Calculated properties

r2SCAN meta-GGA run on trigonal Zn2Ti2N (P-3m1) finished: modulus of elasticity in shear = 92 GPa, Young's modulus = 226 GPa
r²SCAN+U run on triclinic Ca2MgFeC4O12 (P-1), neutral O vacancy defect (Vac_O) finished: total magnetic moment change ΔM upon vacancy formation = 0.00 μ_B
HSE06 hybrid DFT run on orthorhombic Al2FeSiN4 (Pmn2_1) finished: theoretical minimum direct energy gap = 3.41 eV
r²SCANh run on Pb15PtZr4Ti12O48 (Cm) finished: theoretical fundamental gap including spin–orbit effects = 3.06 eV, D_calc = 7.77 g/cm^3, energy relative to competing phases = 37 meV atom⁻¹
r2SCAN meta-GGA run on monoclinic ordered Hf2.5Zr0.5S4 (Pm) finished: cell volume per atom = 19.0 Å³/atom
r²SCAN+rVV10 run on orthorhombic MgLi6Te4 (Cmcm), gap: HSE06, wavelength: 589, thickness: 500 finished: theoretical E_P at the smallest direct gap = 0.14 eV
r²SCAN+U+rVV10 run on monoclinic copper(II) gallate (CuGa2O4) (P2_1/m) finished: maximum local magnetic moment = 0.68 μ_B, μ_0M_s = 0.00 T, energy change from FM to the most stable non-FM ordering = -3 meV per magnetic atom
r2SCAN meta-GGA run on rhombohedral Ti6N7 (R-3m), non-spin-polarized finished: theoretical E_g = 0.00 eV
r²SCAN+rVV10 run on PoS (Cccm) finished: cell volume per atom = 28.7 Å³/atom
HSEsol run on monoclinic Cd2MgO3 (C2/m) finished: theoretical minimum direct energy gap = 2.09 eV, theoretical fundamental gap including spin–orbit effects = 1.87 eV, D_calc = 7.15 g/cm^3, energy relative to competing phases = 55 meV atom⁻¹
r²SCAN+rVV10 run on orthorhombic AgNa2As (Pnma) finished: incompressibility = 31 GPa
r²SCAN+rVV10 run on monoclinic AlSr3LiAs2Se2 (P2/m), neutral Se vacancy defect (Vac_Se), Se-rich limit finished: energy of formation = 5.18 eV